Calculated properties

* cubic BaSi2, Na substitutional on Si, 1 out of 16: DFT-PBEsol (remark: doubtful) substitution energy 1.24 eV
* W2B (I4/mcm), F substitutional on B, 1 out of 8: vdW-DF3-opt2 (remark: doubtful: it includes the strain energy of another functional's geometry) substitution energy 3.14 eV
* Fe3Ge (Pm-3m), Zn substituting for Ge, 1 in 8: DFT-r2SCAN (remark: doubtful: it includes the strain energy of another functional's geometry) substitution energy -0.01 eV
* Ni3Cu3S8 (R-3m), Au substituting for Cu (6-fold site), 1 in 6: r²SCAN+SOC substitution energy 0.74 eV
* KFrCl2 (R-3m), Rb substitutional on K, 1 out of 7: BEEF-vdW (remark: doubtful: it includes the strain energy of another functional's geometry) substitution energy -0.02 eV
* CsAlTe2 (C2), As substituting for Te (4-fold site), 1 in 16: DFT-PBEsol substitution energy 1.57 eV
* ZrSc6S8 (Fm-3m), Cl substitutional on S (6-fold site), 1 out of 32: DFT-HSE06 (remark: doubtful) substitution energy 1.47 eV
* VYO4 (I41/amd), K substitutional on Y, 1 out of 6: DFT-HSE06 (remark: doubtful: it includes the strain energy of another functional's geometry) substitution energy 12.47 eV
* BiPd9Nb2 (P4/mmm), Sc substitutional on Nb, 1 out of 4: DFT-HSE06 substitution energy -2.62 eV
* SnIn9Mg2 (P4/mmm), Al substitutional on Mg, 1 out of 4: DFT-r2SCAN substitution energy 0.84 eV
* Y2Pt2Sn (P4/mbm), Fe substituting for Pt, 1 in 12: DFT-PBEsol (remark: doubtful) substitution energy 2.67 eV
* Ru3BiO6 (R3), Pb substitutional on Ru (site 2 of 3), 1 out of 9: DFT-HSE06 (remark: doubtful: it includes the strain energy of another functional's geometry) substitution energy 0.58 eV
* Y6Te3Se2 (C2/m), P substitutional on Se, 1 out of 6: DFT-PBEsol substitution energy 0.06 eV
* Al2Zn3Ag2 (C2/m), Ga substitutional on Al, 1 out of 8: DFT-PBEsol substitution energy 0.04 eV
* TaZrC2 (R-3m), Ti substitutional on Zr, 1 out of 8: r²SCAN+SOC (remark: doubtful: it includes the strain energy of another functional's geometry) substitution energy 0.29 eV
* SnSi4C5 (Cm), P substituting for C (site 2 of 5), 1 in 15: PET-MAD-S 1.6 (machine-learned potential) substitution energy 0.74 eV
* MnB2 (P6/mmm), Ga substitutional on B, 1 out of 16: optB86b-vdW (remark: doubtful: it includes the strain energy of another functional's geometry) substitution energy 3.25 eV
* AlIn3Sb4 (I-42m), Ga substitutional on In (site 2 of 2), 1 out of 12: N12 (remark: doubtful: it includes the strain energy of another functional's geometry) substitution energy -0.13 eV
* WCdBa2O6 (I4/m), Sr substitutional on Ba, 1 out of 6: DFT (LDA) (remark: doubtful: it includes the strain energy of another functional's geometry) substitution energy 0.24 eV
* Cr (Im-3m), Ga substituting for Cr, 1 in 32: PET-OMAD-S (machine-learned potential) substitution energy 0.03 eV
* GaNi3Ca2Si4 (P-4m2), Hf substitutional on Ca, 1 out of 8: DFT-PBEsol substitution energy -0.29 eV
* Hf4BN2 (Cmcm), S substituting for N, 1 in 12: DFT (LDA) (remark: doubtful: it includes the strain energy of another functional's geometry) substitution energy 2.29 eV
* TaTiBa2O6 (Fm-3m), W substitutional on Ta, 1 out of 4: DFT-HSE06 (remark: doubtful) substitution energy 3.24 eV
* TaTiSi (P31m), Sb substitutional on Si (6-fold site), 1 out of 9: DFT-HSE06 substitution energy 2.20 eV
* CdHgZn2Se4 (Pmm2), Li substituting for Hg, 1 in 4: r²SCAN+D4+SOC (remark: doubtful: it includes the strain energy of another functional's geometry) substitution energy -1.09 eV
* Co5La2B4 (Fmmm), Zn substitutional on Co (site 2 of 3), 1 out of 15: DFT-r2SCAN substitution energy 1.51 eV
* MnS (Cmc21), N substitutional on S, 1 out of 16: optPBE-vdW (remark: doubtful: it includes the strain energy of another functional's geometry) substitution energy 3.48 eV
* Cr3Si-type Nb3Si, Au substitutional on Si, 1 out of 8: DFT-PBEsol substitution energy 1.14 eV
* Mg12PtIn3 (P4/mmm), Hg substituting for In (site 2 of 2), 1 in 6: DFT-r2SCAN substitution energy -0.15 eV
* Hf6C5 (R-3m), Ti substitutional on Hf (site 2 of 3), 1 out of 18: DFT-HSE06 (remark: doubtful: it includes the strain energy of another functional's geometry) substitution energy -0.03 eV
* InBi2ScO6 (R3), Pb substitutional on Bi (site 2 of 2), 1 out of 8: r²SCAN+rVV10 substitution energy 1.09 eV
* Cu3AsS4 (P-43m), Sn substitutional on As, 1 out of 4: r²SCAN-L (remark: doubtful: it includes the strain energy of another functional's geometry) substitution energy -1.34 eV